Co2Ge [Pnma], compare: mixture
functional: GGA-PBEsol
PBEsol band gap: 0.00 eV
expt.: Co2Ge (hexagonal, P63/mmc): band gap 0 eV (metallic, no gap)